DFT results

According to PBE, orthorhombic InNi$_2$Sb (#31) (uniaxially strained by -0.75% along [010]) has a density of states within about 0.2 eV of the Fermi level of 0.373 states/eV per atom. According to PBEsol, orthorhombic CoFeMnPt (#47) (-1% isotropic strain within the (100) plane) has a magnetic moment of 0.00 μB per atom. According to PBE, cubic BiCl$_6$Cs$_3$ (#225) has a formation energy of -1.64 eV per atom. At the PBE level, rhombohedral ordered Ge$_{1.5}$Si$_{1.5}$N$_4$ (#146) shows an electron effective mass of 0.36 electron masses.